Calculated properties

Formula & Case & Functional & Remark & Result \\
\hline
the aqueous cleavage of the Sc-N bond of Sc(OH)2(H2O)-NHSc(OH)2(H2O) (a cluster model of ScN) by acid hydrolysis with H3O⁺ & 3 further explicit waters, etchant at 1 mol/L, hydrolysis & ωB97M-V/SMD//B3LYP-D4 & this method missed its lab check; includes the metal's uptake of water; the metal may hold too few waters; forms with a further bridge, which can be much lower, were left out & electronic energy of the pre-reaction complex with respect to the separated reactants -203.6 kJ/mol; electronic energy of the transition state relative to the separated reactants (Sc-N breaks and 2 H transfers) -150.5 kJ/mol; electronic energy of the product complex relative to the isolated reactants -249.2 kJ/mol \\
etch reaction of Ge(GeH$_3$)$_2$(OH)-GeH$_3$ with NH$_4$⁺/HF$_2$⁻ (germanium cluster model, Ge-Ge bond breaking, aqueous) & 3 further explicit waters, etchant at 1 mol/L, its parts already together, direct path with no adduct & ωB97M-V/SMD//B3LYP-D4 & this method missed its lab check & electronic energy of the pre-reaction complex with respect to the separated reactants -43.1 kJ/mol; electronic energy of the first transition state relative to the separated reactants (Ge-F forms, Ge-Ge breaks and H transfer) 68.1 kJ/mol; electronic energy of the reaction intermediate (bond broken, new group bound to the centre) relative to the isolated reactants 66.6 kJ/mol; TS2 electronic energy (2 × H transfer, vs. free reactants) 76.9 kJ/mol; electronic energy of the product complex relative to the isolated reactants -40.2 kJ/mol \\
Si–Ge bond oxidation in SiH$_2$(GeH$_3$)-GeH$_3$ (SiGe cluster model) by aqueous H$_2$O$_2$ & no further explicit waters, etchant at 1 mol/L, one-step oxidation & ωB97M-V/SMD//B3LYP-D4 & this method missed its lab check & electronic energy of the pre-reaction complex with respect to the separated reactants -14.3 kJ/mol; electronic energy of the transition state relative to the separated reactants (Si-O forms, Ge-O forms, Si-Ge breaks and O-O breaks) 117.9 kJ/mol; electronic energy of the product complex relative to the isolated reactants -448.1 kJ/mol \\
the aqueous oxidation of the Ge-Si bond of GeH(SiH3)(OH)-SiH3 (a cluster model of SiGe) by H2O2 with HCl & 3 further explicit waters, etchant at 1 mol/L, its parts already together, multistep oxidation & ωB97M-V/SMD//B3LYP-D4 & this method missed its lab check & electronic energy of the pre-reaction complex with respect to the separated reactants -48.5 kJ/mol; TS1 electronic energy relative to infinitely separated reactants (Si-O bond forming, 2 H transfers) 22.7 kJ/mol; electronic energy of the first intermediate relative to the separated reactants (with the bond whole) 10.5 kJ/mol; ΔE(TS2, Ge–Si cleavage) relative to separated reactants 25.3 kJ/mol; electronic energy of the second intermediate relative to the separated reactants (with the bond broken and nothing in its place) -5.4 kJ/mol; electronic energy of the third transition state relative to the separated reactants (Ge-O forms, O-O breaks and H transfer) 27.7 kJ/mol \\
the aqueous cleavage of the Si-N bond of Si(OH)3-NH2 (a cluster model of silicon nitride) by HF & no further explicit waters, etchant at 1 mol/L, associative path & ωB97M-V/SMD//B3LYP-D4 & this method missed its lab check & electronic energy of the pre-reaction complex with respect to the separated reactants -38.5 kJ/mol; E$_{el}$(TS1, Si-F formation) − E$_{el}$(separated reactants) -33.0 kJ/mol; E$_{elec}$ rel. to isolated reactants (INT, adduct) -133.5 kJ/mol; ΔE(TS2, Si–N cleavage) relative to separated reactants -94.4 kJ/mol; electronic energy of the product complex relative to the isolated reactants -108.9 kJ/mol \\
the aqueous oxidation of the Si-Si bond of SiF2-Si on an edge of a ten-atom cage cut from silicon and capped with H, as on a (100) face (a cluster model of silicon) by peracetic acid with HF & 3 further explicit waters, etchant at 1 mol/L, its parts already together, multistep oxidation & ωB97M-V/SMD//B3LYP-D4 & this method missed its lab check & electronic energy of the pre-reaction complex with respect to the separated reactants -42.1 kJ/mol; ΔE$_{el}$(separated reactants → TS1, Si–O formation + H transfer) -22.2 kJ/mol; E$_{elec}$ rel. to isolated reactants (INT, adduct) -28.3 kJ/mol; electronic energy of the second transition state relative to the separated reactants (Si-O forms, Si-Si breaks, O-O breaks and 2 H transfers) -2.9 kJ/mol; electronic energy of the product complex relative to the isolated reactants -592.5 kJ/mol \\
attack of aqueous F⁻, accompanied by NH$_4$⁺, on SiGe (modeled by the GeH(OH)$_2$-SiH$_3$ cluster) with rupture of the Ge–Si bond & 3 further explicit waters, etchant at 1 mol/L, its parts already together, associative path & ωB97M-V/SMD//B3LYP-D4 & this method missed its lab check & electronic energy of the pre-reaction complex with respect to the separated reactants -50.5 kJ/mol; E$_{el}$(TS1, Ge-F formation) − E$_{el}$(separated reactants) -24.1 kJ/mol; relative electronic energy of the first intermediate (adduct, separated reactants = 0) -37.5 kJ/mol; ΔE(TS2, Ge–Si cleavage) relative to separated reactants 74.7 kJ/mol; ΔE$_{elec}$ of INT2 (bond broken, new group on the center) vs. separated reactants 67.0 kJ/mol; electronic energy of the hydrogen-transfer transition state (TS3) referenced to the infinitely separated reactants 77.7 kJ/mol \\
aqueous-phase reaction in which the ClO⁻ anion oxidizes the Si-H bond of a Si(SiH$_3$)$_2$F-H cluster used to model silicon & 3 further explicit waters, etchant at 1 mol/L, multistep oxidation & ωB97M-V/SMD//B3LYP-D4 & this method missed its lab check & electronic energy of the pre-reaction complex with respect to the separated reactants -38.7 kJ/mol; E$_{elec}$ rel. to isolated reactants (INT, adduct) -74.0 kJ/mol; electronic energy of the second transition state relative to the separated reactants (H-O forms, Si-H breaks and O-Cl breaks) -11.0 kJ/mol; electronic energy of the product complex relative to the isolated reactants -481.1 kJ/mol \\
water-induced W–O bond scission in aqueous WO$_2$(OH)-OWO$_2$OH (a molecular model of WO$_3$) & 6 further explicit waters, in pure water, hydrolysis & ωB97M-V/SMD//B3LYP-D4 & this method missed its lab check; includes the metal's uptake of water; the metal may hold too few waters; forms with a further bridge, which can be much lower, were left out & electronic energy of the pre-reaction complex with respect to the separated reactants -155.3 kJ/mol; electronic energy change from isolated reactants to the transition state for tungsten–oxygen bond cleavage -101.5 kJ/mol; electronic energy of the product complex relative to the isolated reactants -108.3 kJ/mol \\
aqueous Si-O scission with HF as the etching species (Si(OH)$_3$-OSi(OH)$_2$F cluster for SiO$_2$) & 3 further explicit waters, etchant at 1 mol/L, associative path & ωB97M-V/SMD//B3LYP-D4 & this method missed its lab check & electronic energy of the pre-reaction complex with respect to the separated reactants -56.2 kJ/mol; TS1 electronic energy relative to infinitely separated reactants (Si-F bond forming, 2 H transfers) -25.8 kJ/mol; relative electronic energy of the first intermediate (adduct, separated reactants = 0) -52.3 kJ/mol; ΔE$_{elec}$ of the H-transfer transition state TS2 vs. separated reactants -37.2 kJ/mol; electronic energy of the second reaction intermediate (adduct) measured from the reactants at infinite separation -39.0 kJ/mol; third-step (Si–O bond scission) transition-state electronic energy relative to the reactants at infinite separation -36.8 kJ/mol \\
Si–H bond oxidation in SiH$_2$(OH)-H by aqueous HO$_2$⁻ & 3 further explicit waters, etchant at 1 mol/L, multistep oxidation & ωB97M-V/SMD//B3LYP-D4 & this method missed its lab check & electronic energy of the pre-reaction complex with respect to the separated reactants -61.6 kJ/mol; E$_{el}$(TS1, Si-O formation) − E$_{el}$(separated reactants) -33.2 kJ/mol; E$_{elec}$ rel. to isolated reactants (INT, adduct) -60.9 kJ/mol; ΔE$_{el}$ of the second saddle point vs. separated reactants, H-O forms, Si-H breaks, O-O breaks and H transfer 3.9 kJ/mol; electronic energy of the product complex relative to the isolated reactants -508.8 kJ/mol \\
the aqueous cleavage of the Si-O bond of Si(C(CH3)3)(OH)2-OSiH3 (a cluster model of a low-k film or a silane's monolayer) by H3PO4 & 3 further explicit waters, etchant at 1 mol/L, associative path & ωB97M-V/SMD//B3LYP-D4 & this method missed its lab check & electronic energy of the pre-reaction complex with respect to the separated reactants -49.1 kJ/mol; ΔE$_{el}$(separated reactants → TS1, Si–O formation + H transfer) 13.7 kJ/mol; relative electronic energy of the first intermediate (adduct, separated reactants = 0) -9.2 kJ/mol; ΔE$_{elec}$ of the H-transfer transition state TS2 vs. separated reactants 22.4 kJ/mol; electronic energy of the second reaction intermediate (adduct) measured from the reactants at infinite separation 22.0 kJ/mol; electronic energy of the hydrogen-transfer transition state (TS3) referenced to the infinitely separated reactants 24.8 kJ/mol \\
H$_3$O⁺-assisted hydrolysis of Si(OH)$_3$–CH$_3$ (a cluster mimicking low-k organosilica) at the Si–C bond in water & 2 further explicit waters, etchant at 1 mol/L, dissociative path & ωB97M-V/SMD//B3LYP-D4 & this method missed its lab check; probably too high, as the hydronium must stay beside the bond & electronic energy of the pre-reaction complex with respect to the separated reactants -38.3 kJ/mol; electronic energy of the first transition state relative to the separated reactants (Si-C breaks and H transfer) 115.8 kJ/mol; electronic energy of the first intermediate relative to the separated reactants (with the bond broken and nothing in its place) 86.4 kJ/mol; ΔE$_{elec}$ of the H-transfer transition state TS2 vs. separated reactants 96.1 kJ/mol; electronic energy of the second intermediate relative to the separated reactants (with the bond broken and nothing in its place) 97.7 kJ/mol; electronic energy of the third transition state relative to the separated reactants (Si-O forms and 2 H transfers) 107.2 kJ/mol \\
the aqueous cleavage of the Si-O bond of Si(GeH3)3-OH (a cluster model of SiGe) by F⁻ & 3 further explicit waters, etchant at 1 mol/L, associative path & ωB97M-V/SMD//B3LYP-D4 & this method missed its lab check & electronic energy of the pre-reaction complex with respect to the separated reactants -49.7 kJ/mol; E$_{el}$(TS1, Si-F formation) − E$_{el}$(separated reactants) -29.5 kJ/mol; E$_{elec}$ rel. to isolated reactants (INT, adduct) -41.8 kJ/mol; E$_{elec}$ of transition state TS2 (Si–O cleavage with 2-fold H transfer) relative to the sum of the isolated reactant energies 23.7 kJ/mol; electronic energy of the product complex relative to the isolated reactants 13.3 kJ/mol \\
the aqueous cleavage of the Si-O bond of Si(OSiH3)(OH)2-OSiH3 (a cluster model of SiO2) by F⁻ & 4 further explicit waters, etchant at 1 mol/L, associative path & ωB97M-V/SMD//B3LYP-D4 & this method missed its lab check & electronic energy of the pre-reaction complex with respect to the separated reactants -61.2 kJ/mol; E$_{el}$(TS1, Si-F formation) − E$_{el}$(separated reactants) -46.4 kJ/mol; E$_{elec}$ rel. to isolated reactants (INT, adduct) -62.9 kJ/mol; ΔE(TS2, Si–O cleavage) relative to separated reactants -18.2 kJ/mol; electronic energy of the product complex relative to the isolated reactants -49.0 kJ/mol \\
reaction of OH⁻(aq) with the low-k SiOCH model cluster Si(OH)$_3$-CH$_3$ that cleaves the Si–C bond & 1 further explicit water, etchant at 1 mol/L, associative path & ωB97M-V/SMD//B3LYP-D4 & this method missed its lab check; with so few waters the separated reactants lie too high, so the etchant seems too reactive & electronic energy of the pre-reaction complex with respect to the separated reactants -72.2 kJ/mol; ΔE$_{el}$(separated reactants → TS1, Si–O formation + H transfer) -26.4 kJ/mol; E$_{elec}$ rel. to isolated reactants (INT, adduct) -48.7 kJ/mol; E$_{elec}$ of transition state TS2 (Si–C cleavage with 2-fold H transfer) relative to the sum of the isolated reactant energies 45.1 kJ/mol; electronic energy of the product complex relative to the isolated reactants -157.5 kJ/mol \\
Si–C cleavage reaction Si(OSiH$_3$)$_2$(OH)–CH$_3$ + F⁻ + NH$_4$⁺ in water (cluster model of low-k OSG) & 3 further explicit waters, etchant at 1 mol/L, its parts already together, direct path with no adduct & ωB97M-V/SMD//B3LYP-D4 & this method missed its lab check & electronic energy of the pre-reaction complex with respect to the separated reactants -48.2 kJ/mol; apparent electronic barrier ΔE‡ from the separated reactants, Si-F forms, Si-C breaks and H transfer 125.1 kJ/mol; electronic energy of the product complex relative to the isolated reactants -123.4 kJ/mol \\
the aqueous cleavage of the Ta-O bond of TaO(OH)2-OTaO(OH)2 (a cluster model of Ta2O5) by HF2⁻ & 6 further explicit waters, etchant at 1 mol/L, a path on which the metal first binds the new group & ωB97M-V/SMD//B3LYP-D4 & this method missed its lab check; includes the metal's uptake of water; the metal may hold too few waters; forms with a further bridge, which can be much lower, were left out & electronic energy of the pre-reaction complex with respect to the separated reactants -189.3 kJ/mol; E$_{el}$(TS1, Ta-F formation) − E$_{el}$(separated reactants) -147.9 kJ/mol; electronic energy of the 1st intermediate (target bond intact, non-water ligand added to the metal) minus the sum of the electronic energies of the isolated reactants -208.3 kJ/mol; electronic energy of the second transition state relative to the separated reactants (Ta-F forms and 2 H transfers) -166.3 kJ/mol; second-intermediate electronic energy (bond not yet cleaved, incoming non-water group coordinated to the metal, zero at infinitely separated reactants) -244.5 kJ/mol; electronic energy of the hydrogen-transfer transition state (TS3) referenced to the infinitely separated reactants -203.2 kJ/mol \\
attack of aqueous F⁻, accompanied by NH$_4$⁺, on SiGe (modeled by the SiH(OH)$_2$-GeH$_3$ cluster) with rupture of the Si–Ge bond & 3 further explicit waters, etchant at 1 mol/L, its parts already together, associative path & ωB97M-V/SMD//B3LYP-D4 & this method missed its lab check & electronic energy of the pre-reaction complex with respect to the separated reactants -54.0 kJ/mol; E$_{el}$(TS1, Si-F formation) − E$_{el}$(separated reactants) -29.8 kJ/mol; relative electronic energy of the first intermediate (adduct, separated reactants = 0) -45.9 kJ/mol; ΔE(TS2, Si–Ge cleavage) relative to separated reactants -37.6 kJ/mol; ΔE$_{elec}$ of INT2 (bond broken, new group on the center) vs. separated reactants -56.7 kJ/mol; electronic energy of the hydrogen-transfer transition state (TS3) referenced to the infinitely separated reactants -36.5 kJ/mol \\
aqueous cleavage of the Si-O bond of Si(OH)3-OB(OH)3⁻ (a cluster model of borosilicate glass) by HO2⁻ (keeping its O-O bond) & 3 further explicit waters, etchant at 1 mol/L, associative path & ωB97M-V/SMD//B3LYP-D4 & this method missed its lab check; continuum solvation is poor at so high a charge & electronic energy of the pre-reaction complex with respect to the separated reactants -76.9 kJ/mol; E$_{el}$(TS1, Si-O formation) − E$_{el}$(separated reactants) -42.7 kJ/mol; E$_{elec}$ rel. to isolated reactants (INT, adduct) -57.5 kJ/mol; E$_{elec}$ of transition state TS2 (Si–O cleavage with 2-fold H transfer) relative to the sum of the isolated reactant energies -5.8 kJ/mol; electronic energy of the product complex relative to the isolated reactants -51.1 kJ/mol \\
aqueous SiF$_3$-OSiH$_3$ + HF$_2$⁻ reaction (Si–O cleavage, SiO$_2$ cluster model) & 2 further explicit waters, etchant at 1 mol/L, associative path & ωB97M-V/SMD//B3LYP-D4 & this method missed its lab check & electronic energy of the pre-reaction complex with respect to the separated reactants -21.8 kJ/mol; relative electronic energy of the first intermediate (adduct, separated reactants = 0) -82.2 kJ/mol; second-TS electronic energy referenced to the separated reactants, Si-F forms and H transfer -70.6 kJ/mol; electronic energy of the second reaction intermediate (adduct) measured from the reactants at infinite separation -87.4 kJ/mol; ΔE‡ of TS3 for 2 H transfers, measured from the separated reactants -84.2 kJ/mol; electronic energy of the third intermediate (an adduct) with respect to the isolated reactants -115.2 kJ/mol \\
aqueous H$_2$O$_2$/F⁻ oxidation of the Ge-Si bond in a GeH(SiH$_3$)$_2$-SiH$_3$ cluster representing SiGe & 3 further explicit waters, etchant at 1 mol/L, its parts already together, multistep oxidation & ωB97M-V/SMD//B3LYP-D4 & this method missed its lab check & electronic energy of the pre-reaction complex with respect to the separated reactants -23.2 kJ/mol; E$_{el}$(TS1, Si-F formation) − E$_{el}$(separated reactants) -9.6 kJ/mol; intermediate (bond intact) ΔE$_{el}$ vs. infinitely separated reactants -13.2 kJ/mol; electronic energy of the second transition state relative to the separated reactants (Ge-O forms, Si-O forms, Ge-Si breaks, O-O breaks and H transfer) 47.0 kJ/mol; electronic energy of the product complex relative to the isolated reactants -436.8 kJ/mol \\
aqueous-phase oxidation of the Si-Si bond of SiH$_3$-SiH$_3$ (Si cluster model) by HO$_2$⁻ & 4 further explicit waters, etchant at 1 mol/L, multistep oxidation & ωB97M-V/SMD//B3LYP-D4 & this method missed its lab check & electronic energy of the pre-reaction complex with respect to the separated reactants -19.3 kJ/mol; E$_{el}$(TS1, Si-O formation) − E$_{el}$(separated reactants) -23.4 kJ/mol; E$_{elec}$ rel. to isolated reactants (INT, adduct) -29.8 kJ/mol; electronic energy of the second transition state relative to the separated reactants, Si-O forms, Si-Si breaks, O-O breaks and H transfer 11.9 kJ/mol; electronic energy of the product complex relative to the isolated reactants -556.0 kJ/mol \\
Si–O bond cleavage by HF in the low-k organosilicate cluster model Si(CH$_3$)(OH)$_2$-OSiH$_3$ in aqueous solution & 4 further explicit waters, etchant at 1 mol/L, associative path & ωB97M-V/SMD//B3LYP-D4 & this method missed its lab check & electronic energy of the pre-reaction complex with respect to the separated reactants -45.3 kJ/mol; E$_{el}$(TS1, Si-F formation) − E$_{el}$(separated reactants) -1.3 kJ/mol; relative electronic energy of the first intermediate (adduct, separated reactants = 0) -19.6 kJ/mol; ΔE$_{elec}$ of the H-transfer transition state TS2 vs. separated reactants -16.6 kJ/mol; electronic energy of the second reaction intermediate (adduct) measured from the reactants at infinite separation -24.2 kJ/mol; third-step (Si–O bond scission) transition-state electronic energy relative to the reactants at infinite separation -21.1 kJ/mol \\
aqueous cleavage of the Ge-O bond of GeH2(GeH3)-OH (a cluster model of germanium) by water & 3 further explicit waters, in pure water, associative path & ωB97M-V/SMD//B3LYP-D4 & this method missed its lab check & electronic energy of the pre-reaction complex with respect to the separated reactants -29.5 kJ/mol; TS1 electronic energy relative to infinitely separated reactants (Ge-O bond forming, 2 H transfers) 61.0 kJ/mol; E$_{elec}$ rel. to isolated reactants (INT, adduct) 60.4 kJ/mol; E$_{elec}$ of transition state TS2 (Ge–O cleavage with 2-fold H transfer) relative to the sum of the isolated reactant energies 60.5 kJ/mol; electronic energy of the product complex relative to the isolated reactants -29.0 kJ/mol \\
oxidation of the Si-Si bond of SiHF-Si by H$_2$O$_2$ with F⁻ in water, on an edge of a ten-atom silicon cage capped with H as on a (100) face (cluster model) & 3 further explicit waters, etchant at 1 mol/L, its parts already together, multistep oxidation & ωB97M-V/SMD//B3LYP-D4 & this method missed its lab check & electronic energy of the pre-reaction complex with respect to the separated reactants -40.3 kJ/mol; relative electronic energy of the first intermediate (adduct, separated reactants = 0) -42.3 kJ/mol; TS2 electronic energy (2 × H transfer, vs. free reactants) -17.3 kJ/mol; electronic energy of the second reaction intermediate (adduct) measured from the reactants at infinite separation -34.7 kJ/mol; electronic energy of the third transition state relative to the separated reactants (2 Si-O bonds form, Si-Si breaks and O-O breaks) 17.1 kJ/mol; electronic energy of the product complex relative to the isolated reactants -568.7 kJ/mol \\
the aqueous cleavage of the Al-P bond of AlCl2(H2O)-PH2 (a cluster model of AlP) by HCl & 3 further explicit waters, etchant at 1 mol/L, its parts already together, a path on which the metal first binds the new group & ωB97M-V/SMD//B3LYP-D4 & this method missed its lab check; includes the metal's uptake of water; the metal may hold too few waters & electronic energy of the pre-reaction complex with respect to the separated reactants -52.0 kJ/mol; ΔE$_{TS1}$ for H transfer vs. separated reactants -24.0 kJ/mol; electronic energy of the first intermediate relative to the separated reactants (with the bond whole and no new group other than water on the metal) -154.5 kJ/mol; electronic energy of TS2 (Al–Cl bond formation) relative to separated reactants -109.5 kJ/mol; second-intermediate electronic energy (bond not yet cleaved, incoming non-water group coordinated to the metal, zero at infinitely separated reactants) -136.4 kJ/mol; third-step (Al–P bond scission) transition-state electronic energy relative to the reactants at infinite separation -132.8 kJ/mol \\
aqueous W-O scission with HF as the etching species (WO$_2$(OH)-OWO$_2$OH cluster for WO$_3$) & no further explicit waters, etchant at 1 mol/L, a path on which the metal first binds the new group & ωB97M-V/SMD//B3LYP-D4 & this method missed its lab check; includes the metal's uptake of water; the metal may hold too few waters; forms with a further bridge, which can be much lower, were left out & electronic energy of the pre-reaction complex with respect to the separated reactants -30.0 kJ/mol; ΔE$_{el}$(separated reactants → TS1, W–F formation + H transfer) -10.6 kJ/mol; INT electronic energy vs. separated reactants (non-water ligand added to metal, target bond unbroken) -80.9 kJ/mol; ΔE(TS2, W–O cleavage) relative to separated reactants -35.9 kJ/mol; electronic energy of the product complex relative to the isolated reactants -35.4 kJ/mol \\
aqueous Si(OH)$_3$-GeH$_3$ + NH$_2$O⁻ reaction (Si–Ge cleavage, SiGe cluster model) & 3 further explicit waters, etchant at 1 mol/L, associative path & ωB97M-V/SMD//B3LYP-D4 & this method missed its lab check & electronic energy of the pre-reaction complex with respect to the separated reactants -97.0 kJ/mol; E$_{el}$(TS1, Si-O formation) − E$_{el}$(separated reactants) -61.9 kJ/mol; relative electronic energy of the first intermediate (adduct, separated reactants = 0) -81.3 kJ/mol; ΔE(TS2, Si–Ge cleavage) relative to separated reactants -73.7 kJ/mol; ΔE$_{elec}$ of INT2 (bond broken, new group on the center) vs. separated reactants -115.6 kJ/mol; electronic energy of the hydrogen-transfer transition state (TS3) referenced to the infinitely separated reactants -85.9 kJ/mol \\
water-induced Ge–O bond scission in aqueous Ge(OH)-OGeOH (a molecular model of GeO) & 3 further explicit waters, in pure water, associative path & ωB97M-V/SMD//B3LYP-D4 & this method missed its lab check & electronic energy of the pre-reaction complex with respect to the separated reactants -27.7 kJ/mol; relative electronic energy of the first intermediate (adduct, separated reactants = 0) -58.8 kJ/mol; TS2 electronic energy (3 × H transfer, vs. free reactants) -22.5 kJ/mol; electronic energy of the second reaction intermediate (adduct) measured from the reactants at infinite separation -54.0 kJ/mol; electronic energy of the third transition state relative to the separated reactants (Ge-O forms and Ge-O breaks) -33.7 kJ/mol; electronic energy of the product complex relative to the isolated reactants -54.7 kJ/mol \\
the aqueous oxidation of the Ge-Si bond of Ge(SiH3)(OH)2-SiH3 (a cluster model of SiGe) by H2O2 & no further explicit waters, etchant at 1 mol/L, multistep oxidation & ωB97M-V/SMD//B3LYP-D4 & this method missed its lab check & electronic energy of the pre-reaction complex with respect to the separated reactants -27.0 kJ/mol; ΔE$_{el}$(separated reactants → TS1, Ge–O formation + H transfer) 61.9 kJ/mol; relative electronic energy of the first intermediate (adduct, separated reactants = 0) 39.7 kJ/mol; electronic energy of the second transition state relative to the separated reactants (Si-O forms and Ge-O breaks) 56.1 kJ/mol; electronic energy of the second intermediate relative to the separated reactants (with the bond whole) 41.4 kJ/mol; third-step (Ge–Si bond scission) transition-state electronic energy relative to the reactants at infinite separation 55.0 kJ/mol \\
the aqueous oxidation of the Si-H bond of SiH3-H by H2O2 with HF & 3 further explicit waters, etchant at 1 mol/L, its parts already together, one-step oxidation & ωB97M-V/SMD//B3LYP-D4 & this method missed its lab check & electronic energy of the pre-reaction complex with respect to the separated reactants -9.8 kJ/mol; electronic energy of the transition state relative to the separated reactants (Si-O forms, H-O forms, Si-H breaks, O-O breaks and 4 H transfers) 98.6 kJ/mol; electronic energy of the product complex relative to the isolated reactants -449.4 kJ/mol \\